Computed values

Au₂LiSb (Pmmn, No. 59)
functional: r²SCAN
mass density: 11.78 g cm⁻³
E_hull (compound itself excluded from the hull): 84 meV per atom
atomization energy per atom: 3.04 eV atom⁻¹
DOS at the Fermi level: 0.20 per eV per atom

Al₃B₈ (P6/mmm, No. 191), spin-orbit: if heavy
functional: r2SCAN with the coupling to phonons
r2SCAN electronic specific heat coefficient γ, including any spin-orbit correction: 6.38 mJ/(mol K²)

HfSe₂O₆ (P-3, No. 147)
functional: r2SCAN+D4
net magnetic moment μ: 0.00 Bohr magnetons per atom

LiCuIn2Te4 (I-4), bands: hse06, direction: fastest, kelvin: 300, field: 100, length: 50
functional: ensemble Monte Carlo (on r2SCAN's valleys corrected by HSE06)
maximum of the electron velocity–field curve: 0.96 10⁷ cm/s
field required for 90% of maximum electron velocity: 9.0 kV/cm
relative decrease in electron velocity between the peak-velocity field and twice that field: 15 %
electron vd (100 kV/cm): 0.49 10⁷ cm/s
ensemble-averaged electron energy at a field strength of 100 kV/cm: 0.437 eV
average electron transit velocity for the first 50 nm traveled in a 100 kV/cm field: 1.85 10⁷ cm/s

Li4IrGa2 (R-3m)
functional: r²SCAN
net magnetic moment μ: 0.00 Bohr magnetons per atom

W5Al3 (P4/mmm), (104) surface
functional: r²SCAN
E_vac − EF: 4.62 eV

OsGaAl (Fdd2)
functional: r²SCAN
mass density: 11.41 g cm⁻³
E_hull (compound itself excluded from the hull): 20 meV per atom
atomization energy per atom: 5.28 eV atom⁻¹

Mg2Cd8Sb3As17 (C2)
functional: r2SCAN+rVV10
elastic shear modulus: 21 GPa
Young's modulus E: 53 GPa

GaCo₃Cu₄O₈ (R-3m, No. 166)
functional: Meep, on r2SCAN+U with the gap of HSE06
wire-grid PER at 248 nm: 51.2 dB
wire grid polarizer transmission (248 nm): 41 %

SnOsRuZr (F-43m, No. 216), temperature: 300
functional: r2SCAN+rVV10
r2SCAN BTE lattice thermal conductivity along c at 300 K: 19.42 W/(m K)
increase in lattice thermal conductivity on isotopic purification at 300 K (dispersion-corrected r2SCAN): 15.6 %

Ru₂ZnTe₅ (Imm2, No. 44)
functional: HSE
calculated band-gap energy: 1.07 eV

Zn₃Mg₂O₈H₈Br₆ (P-1, No. 2)
functional: r2SCAN+rVV10
mass density: 3.71 g cm⁻³
E_hull (compound itself excluded from the hull): -17 meV per atom
atomization energy per atom: 3.52 eV atom⁻¹